First-principles data

At the DD-PBE0 level, Si self-diffusion in bulk diamond-cubic Si (charge 0) (remark: not checked against measurements) shows a self-interstitial formation energy E_f^SIA of Si of 3.82 eV.